Simulation summary

When GaPdZr (No. 194) is calculated with LDA (VWN), the density of states within about 0.4 eV of the Fermi level is 0.570 states/eV per atom. We ran DFT (r2SCAN) on La4MgAgPb2 (P4/mmm) (3 + 3 superlattice) and found that its formation energy is -0.50 eV per atom. When rock-salt hafnium(III) nitride (No. 225) is calculated with DFT (r2SCAN), the lattice constant a is 4.525 Å, the density is 13.80 g/cm³, the mean distance to the nearest neighbour is 2.263 Å and the mean distance from Hf to its 6 nearest neighbours is 2.263 Å. Measurements on it find a = 4.525 Å (rock-salt) and a density of 14 g/cm³. We ran MACE-MPA-0 (machine-learned potential) on Hg2Cd2S2TeSe (R3m) (1 + 1 superlattice) and found that its shear modulus (Hill average) is 12.91 GPa, its Young's modulus (Hill average) is 34.99 GPa, its elastic constant C11 is 62.03 GPa, its elastic constant C12 is 30.47 GPa, its elastic constant C13 is 27.40 GPa and its elastic constant C33 is 66.61 GPa.